{"compound": "Hg6ZnCdTe8", "space_group": "P1", "method": "r2SCAN", "avg. distance from Cd to its 4 NNs [Å]": 2.839}
{"compound": "Mg2CdZnS3Te", "space_group": "#6", "method": "PBEsol", "avg. distance from Cd to its 4 NNs [Å]": 2.534, "avg. distance from Mg to its 4 NNs [Å]": 2.538}